Relaxed structures from a DFT study of the reaction Co(acac)3* → Co(acac)2* + acac* on Co/Si-terminated CoSi(100) precovered with 2.6 CH3 per nm²

They can include metastable forms and reference structures, such as a clean host or a free molecule. Learned potentials proposed many of the starting structures, and made any amorphous part.

A slab (C4Co64H12Si64), relaxed in rev-vdW-DF2 with the first 64 atoms held:
144
Lattice="12.4992 0 0 0 12.4992 0 0 0 27.5" pbc="T T F"
Co 0 2.219 6
Co 6.25 2.219 6
Co 3.125 5.344 6
Co 9.374 5.344 6
Co 0 8.469 6
Co 6.25 8.469 6
Co 3.125 11.594 6
Co 9.374 11.594 6
Si 0.983 0 6.055
Si 7.232 0 6.055
Si 4.107 3.125 6.055
Si 10.357 3.125 6.055
Si 0.983 6.25 6.055
Si 7.232 6.25 6.055
Si 4.107 9.374 6.055
Si 10.357 9.374 6.055
Si 4.687 0.58 6.874
Si 10.937 0.58 6.874
Co 2.468 1.562 6.929
Co 8.718 1.562 6.929
Si 1.562 3.704 6.874
Si 7.812 3.704 6.874
Co 5.593 4.687 6.929
Co 11.842 4.687 6.929
Si 4.687 6.829 6.874
Si 10.937 6.829 6.874
Co 2.468 7.812 6.929
Co 8.718 7.812 6.929
Si 1.562 9.954 6.874
Si 7.812 9.954 6.874
Co 5.593 10.937 6.929
Co 11.842 10.937 6.929
Co 4.687 2.468 8.21
Co 10.937 2.468 8.21
Co 1.562 5.593 8.21
Co 7.812 5.593 8.21
Co 4.687 8.718 8.21
Co 10.937 8.718 8.21
Co 1.562 11.842 8.21
Co 7.812 11.842 8.21
Si 0.58 1.562 8.264
Si 6.829 1.562 8.264
Si 3.704 4.687 8.264
Si 9.954 4.687 8.264
Si 0.58 7.812 8.264
Si 6.829 7.812 8.264
Si 3.704 10.937 8.264
Si 9.954 10.937 8.264
Co 5.344 0 9.138
Co 11.594 0 9.138
Si 3.125 0.983 9.084
Si 9.374 0.983 9.084
Co 2.219 3.125 9.138
Co 8.469 3.125 9.138
Si 0 4.107 9.084
Si 6.25 4.107 9.084
Co 5.344 6.25 9.138
Co 11.594 6.25 9.138
Si 3.125 7.232 9.084
Si 9.374 7.232 9.084
Co 2.219 9.374 9.138
Co 8.469 9.374 9.138
Si 0 10.357 9.084
Si 6.25 10.357 9.084
Co 0.011 2.22 10.423
Co 6.268 2.223 10.421
Co 3.142 5.347 10.425
Co 9.387 5.343 10.416
Co 0.011 8.47 10.423
Co 6.268 8.472 10.421
Co 3.143 11.597 10.425
Co 9.387 11.592 10.416
Si 0.993 0.002 10.485
Si 4.112 3.118 10.488
Si 10.355 3.126 10.49
Si 7.224 6.242 10.494
Si 0.993 6.252 10.485
Si 4.112 9.367 10.488
Si 10.355 9.376 10.49
Si 7.224 12.492 10.494
Si 4.712 0.56 11.32
Si 10.939 0.569 11.295
Co 8.73 1.523 11.307
Si 1.578 3.697 11.321
Si 7.821 3.678 11.303
Co 11.857 4.666 11.302
Si 4.712 6.809 11.32
Si 10.94 6.82 11.295
Co 8.73 7.773 11.307
Si 1.579 9.947 11.32
Si 7.821 9.928 11.303
Co 11.857 10.915 11.302
Co 2.488 1.541 11.354
Co 5.617 4.641 11.356
Co 2.489 7.79 11.354
Co 5.617 10.892 11.356
Co 4.719 2.479 12.579
Co 10.979 2.495 12.602
Co 1.598 5.636 12.593
Co 7.853 5.585 12.584
Co 4.719 8.73 12.579
Co 10.978 8.746 12.602
Co 7.853 11.835 12.583
Co 1.597 11.884 12.593
Si 0.591 1.556 12.775
Si 3.692 4.67 12.782
Si 9.98 4.677 12.846
Si 0.59 7.804 12.773
Si 3.692 10.92 12.781
Si 9.979 10.927 12.846
Si 6.828 1.554 12.875
Si 6.828 7.804 12.875
Co 8.489 3.052 13.387
Co 5.349 6.176 13.414
Co 11.585 6.208 13.399
Si 9.465 7.172 13.449
Co 8.487 9.301 13.387
Co 5.348 12.426 13.415
Co 11.587 12.457 13.399
Si 9.467 0.923 13.451
Co 2.19 3.084 13.465
Si 0.092 4.094 13.458
Co 2.191 9.335 13.464
Si 0.092 10.342 13.457
Si 3.253 0.942 13.589
Si 6.372 4.038 13.592
Si 3.254 7.193 13.59
Si 6.372 10.289 13.593
H 5.373 5.874 15.217
H 5.385 12.134 15.213
C 2.622 1.652 15.275
H 2.15 2.7 15.27
C 5.78 4.793 15.268
C 2.619 7.907 15.272
H 2.154 8.96 15.265
C 5.79 11.052 15.268
H 1.847 1.014 15.723
H 4.971 4.217 15.738
H 1.838 7.274 15.716
H 4.983 10.481 15.748
H 3.487 1.75 15.947
H 6.646 4.878 15.94
H 3.482 8.002 15.948
H 6.661 11.139 15.934
